{"formula": "acetone adsorbed on α-quartz SiO2(0001) with 9.7 geminal silanols per nm²", "case": "coverage 0.70 per nm², intact", "xc": "RPBE-D3//r2SCAN+rVV10", "remark": "the same calculation in r2SCAN+rVV10 missed its lab check", "adsorption energy, defined as E(adsorbate/surface) − E(surface) − E(free adsorbate) [eV]": -0.44}
{"formula": "Cr(CO)6 on Si(100)-(2×1) with each dimer atom capped by a single Cl", "case": "coverage 0.85 per nm², intact", "xc": "RPBE-D3//r2SCAN+rVV10", "remark": "not checked against measurements", "adsorption energy, defined as E(adsorbate/surface) − E(surface) − E(free adsorbate) [eV]": -0.29}